Within DD-RSH-CAM, ordered Mg₀.₅Zn₀.₅O (space group P6̄m2) is found to have a theoretical bandgap of 4.58 eV. When Mg0.5Zn0.5O (alloy) is measured, the band gap is 4.5 eV (film).